{"compound": "hexagonal Hf2S(10-10)/orthorhombic SrGa2Te4(010)", "method": "r2SCAN+rVV10 with HSE06 band edges", "remark": "this method failed a lab check: a barrier's change between two metals on one substrate", "electron Schottky barrier [eV]": -0.04, "hole Schottky barrier [eV]": 0.88}
{"compound": "NiSi/Si(001) interface, with segregated Ge", "method": "r2SCAN with HSE06 band edges", "remark": "this method failed its lab check", "electron Schottky barrier [eV]": 0.56, "hole Schottky barrier [eV]": 0.56}
{"compound": "TiN(001) deposited on In2O3(01−12) (corundum type)", "method": "r2SCAN+rVV10", "equilibrium interfacial distance d0 [angstrom]": 1.93}
{"compound": "Ba(110) deposited on TaN(10−10) (tungsten carbide type)", "method": "r2SCAN+rVV10", "equilibrium interfacial distance d0 [angstrom]": 2.44}
{"compound": "a-Ta2Zr2O9/4H-SiC", "method": "dielectric-dependent PBE0", "remark": "a learned potential made the glass", "theoretical band gap of the dielectric [eV]": 5.555}
{"compound": "YH2/InAs(001) interface", "method": "r²SCAN", "interface energy E_int [J/m2]": -0.78}
{"compound": "orthorhombic Ti3B4(001)/orthorhombic GeSe(100)", "method": "r2SCAN+rVV10 with HSE06 band edges", "remark": "this method failed a lab check: a barrier's change between two metals on one substrate", "electron Schottky barrier [eV]": 0.21, "hole Schottky barrier [eV]": 1.12}
{"compound": "TiSb2/4H-SiC(000-1) interface", "method": "r2SCAN with HSE06 band edges", "remark": "this method failed its lab check", "electron Schottky barrier [eV]": 1.39, "hole Schottky barrier [eV]": 1.74}